DFT results

When Ca$_2$O$_4$Pt (No. 65) is calculated with DFT-PBEsol, the θ$_D$ from elastic constants is 413.8 K.
We ran PBEsol+DMFT on C$_2$PbSnTi$_4$ (No. 10) and found that its maximum long-time d-shell magnetic moment in the paramagnetic phase is 0.124 Bohr magnetons, its largest instantaneous d-electron local moment is 1.578 Bohr magnetons and its m*/m$_{band}$ is 1.135.
When PbAg2SnS4 (I222) (started as I222 (form 1)) is calculated with DFT-r2SCAN, the E$_f$ is -0.39 eV per atom.
When Ag$_2$CaGeS$_2$Se$_2$ (No. 42) is calculated with DFT-r2SCAN, the mean atomic volume is 25.2 Å³/atom.
When AsFeNi (No. 189) (spins up-up-down) is calculated with DFT-PBEsol, the magnetic moment is 0.14 μB/atom.
When ordered Mg$_{0.25}$Cd$_{0.75}$O (No. 47) is calculated with DFT-HSE06, the first-shell Cd bond distance (max.) is 2.430 angstrom.
We ran DFT-r2SCAN on CdSc2SnO6 (R3) (-0.5% uniaxial strain along [0001]) and found that its calculated band gap is 3.28 eV.
When AlPbTe$_3$ (No. 162) is calculated with rev-vdW-DF2, the E$_f$ is -0.14 eV per atom.
We ran DFT-HSE06 on La$_3$Ni$_2$S$_6$ (No. 139) (-2.4% biaxial strain in the (001) plane) and found that its E(ε) − E(0) is 15.99 meV atom⁻¹ and its average in-plane stress (tensile positive) is -5.012 GPa.
We ran MACE-MPA-0 (machine-learned potential) on Co2CuPtTi2Si6 (Pm) and found that its VRH shear modulus G is 39.64 GPa, its isotropic Young's modulus in the Voigt–Reuss–Hill (VRH) scheme is 106.5 GPa, its ν (Hill average) is 0.343, its polycrystalline P-wave velocity is 5.313 km/s, its v$_t$ (polycrystal) is 2.600 km/s and its θ$_D$ from elastic constants is 351.6 K.
When Pb$_2$SnO$_4$ (lead-tin yellow type I) (No. 139) (at 12 GPa) is calculated with M06-HF, the calculated band gap is 9.25 eV.
We ran DFT-r2SCAN on AlGaSSeTe (No. 7) and found that its hole effective mass m$_h$* harmonically averaged over directions is 0.578 m₀.
When FePbSn (No. 46) (spins alternating (110) planes) is calculated with DFT-HSE06 (remark: doubtful: the cell isn't fully relaxed), the density of states within about 0.4 eV of the Fermi energy is 0.481 states/eV per atom, the maximum local spin moment is 3.257 Bohr magnetons and the E − E$_{FM}$ (reference started ferromagnetic) is 227.2 meV per Fe atom.
When Ga$_4$PdSc$_5$ (No. 123) is calculated with DFT-PBEsol, the lowest optical phonon frequency at Γ (imaginary shown as negative) is 67.11 cm-1.
When Ge$_2$Mn$_5$Ti (No. 115) (at 12 GPa) is calculated with DFT-PBEsol, the mean atomic volume is 11.1 Å³/atom.
When AlS$_4$W (No. 65) is calculated with BEEF-vdW, the mean atomic volume is 19.5 Å³/atom.